BeCuO2 (P4_2/mmc, No. 131); r2SCAN+U; largest atomic moment: 0.65 μB; magnetisation: 0.00 T; lead of parallel spins over the best other order: -11 meV per magnetic atom
Cr4Si3 (P-31m, No. 162); DFT (r2SCAN); density: 5.64 g/cm³; energy above competing phases: 103 meV/atom; cohesive energy: 4.11 eV/atom; states at Fermi level: 0.50 per eV per atom
ScW2N5 (Cmcm); DFT (r2SCAN); net moment: 0.00 μB per atom
Co2Mo3C (P4_132, No. 213); DFT (r2SCAN); density: 9.29 g/cm³; energy above competing phases: 126 meV/atom; cohesive energy: 5.60 eV/atom; states at Fermi level: 0.87 per eV per atom
Sc3FeCu2O7 (R3m, No. 160); hybrid DFT (HSE06); calculated band gap: 2.12 eV
BiGeRuO6 (P312, No. 149); r2SCAN+rVV10; calculated band gap: 0.79 eV
FeNiSmCaO6 (Pc, No. 7); hybrid DFT (HSE06) (remark: 4f moments left out); net moment: 0.50 μB per atom
RbNaN2O6 (Pc, No. 7), start: r²SCAN; derived from DFT (r2SCAN); band gap of the r2SCAN run from which G0W0 starts: 3.70 eV
Al3FeN4 (P3m1, No. 156); DFT (r2SCAN); energy of formation: -1.23 eV per atom
Fe2Al5Ge3 (P1); DFT (r2SCAN); energy of formation: 0.00 eV per atom
V2PdMgO6 (P-1, No. 2); r2SCAN+U; volume: 11.4 Å³ per atom
NiCu3S5 (Cmcm, No. 63); r2SCAN+rVV10; volume: 16.5 Å³ per atom